Computed values

At the HSE06 level, the Si_Hf–Y_Hf complex in ferroelectric orthorhombic HfO₂ (lowest-energy configuration for each charge state) (remark: the pair may not be bound; not checked against measurements) shows a (3−/−) defect level above the top of the valence band of 5.23 eV, a pressure dependence of the (-1/-3) level above EV, d(ET − EV)/dP of 21 meV/GPa and a d[EC − ε(-1/-3)]/dP of -13 meV/GPa.
At the DD-r²SCAN level, Mn on Ga's site next to S on N's site in wurtzite GaN (space group P63mc) (net spin 3 μB at charge +2 and 4 μB at charge +1) (remark: the pair isn't bound at some charges) shows a (+/2+) defect level above the top of the valence band of 0.47 eV and a (+/2+) defect level below the bottom of the conduction band of 3.22 eV.
At the DD-RSH-CAM level, the Pᵢ defect in ZrSiO₄ (space group I4₁/amd) (remark: a lower state may be missing; this method missed its lab check) shows a (−/3+) defect level above the top of the valence band of 5.10 eV, a (−/3+) defect level below the bottom of the conduction band of 2.90 eV, a (3−/−) defect level above the top of the valence band of 6.32 eV and a (3−/−) defect level below the bottom of the conduction band of 1.68 eV.
At the HSEsol level, the Y_Hf–Hᵢ complex in HfSiO₄ (space group I4₁/amd) (lowest-energy configuration for each charge state) (remark: one charge would lose its carrier to a band; not checked against measurements) shows a (0/+) defect level above the top of the valence band of -0.01 eV, a pressure dependence of the (+1/0) level above EV, d(ET − EV)/dP of -4 meV/GPa and a d[EC − ε(+1/0)]/dP of 27 meV/GPa.
According to r²SCAN with HSE06 band edges + a polaron self-interaction correction, Er on Si's site in Si2CN4 (space group Aea2) (remark: the host's gap may be too narrow; this method missed its lab check; 4f levels left out) has an acceptor ionization energy (−/0) of 1.43 eV and a (−/0) defect level below the bottom of the conduction band of 4.35 eV.
At the DD-RSH-CAM level, the Mo_Zn defect in sphalerite ZnSe (remark: less sure for a partly filled d or f shell) shows a (+/2+) defect level above the top of the valence band of 0.91 eV and a (+/2+) defect level below the bottom of the conduction band of 2.17 eV.
According to DD-RSH-CAM, the B_Te defect in ZnTe (space group F4̄3m) (remark: spin-orbit coupling matters here, and is left out) has a (0/+) defect level above the top of the valence band of 0.27 eV, a donor ionization energy (0/+) of 2.54 eV, an acceptor ionization energy (−/0) of 0.77 eV and a (−/0) defect level below the bottom of the conduction band of 2.04 eV.
According to DD-r²SCAN, S on C's site next to S on C's site in C (space group Fd-3m) (in its lowest form at each charge) has a (0/+) defect level above the top of the valence band of 3.33 eV, a pressure dependence of the (+1/0) level above EV, d(ET − EV)/dP of 1 meV/GPa and a d[EC − ε(+1/0)]/dP of 4 meV/GPa.
At the DD-r²SCAN level, the Zr_Si–Zr_Si complex in α-quartz SiO₂ (space group P3₂21) (overall spin moment 1 μB when the defect charge is +1, 0 μB when it is 0) (remark: it has rearranged away from the named sites; the pair isn't bound at some charges) shows a (0/+) defect level above the top of the valence band of 2.55 eV and a donor ionization energy (0/+) of 8.03 eV.
According to r²SCAN with HSE06 band edges, Nb on Al's site in InAl3As4 (space group P-43m) (an ordered alloy) (remark: less sure for a partly filled d or f shell) has a (0/+) defect level above the top of the valence band of 0.81 eV and a donor ionization energy (0/+) of 1.34 eV.
At the HISS level, Ga on Al's site next to a vacancy of N in wurtzite AlN (space group P63mc) (net spin 0 μB at charge -1 and 1 μB at charge -2, in a metastable form at charge -1) (remark: this method missed its lab check) shows a (2−/−) defect level above the top of the valence band of 5.75 eV and a (2−/−) defect level below the bottom of the conduction band of 0.86 eV.
According to DD-RSH-CAM, the Sc_W defect in WO₃ (space group P2₁/c) (remark: less sure for a partly filled d or f shell) has a (2+/3+) defect level above the top of the valence band of 1.02 eV and a (2+/3+) defect level below the bottom of the conduction band of 2.84 eV.